Computed values

compound; space group; functional; remark; enthalpy of mixing ΔH_mix with respect to pure P63/mmc scandium and P63/mmc lanthanum [meV per atom]
ScLa7; P-6m2; LDA; doubtful: it includes the strain energy of another functional's geometry; 12.61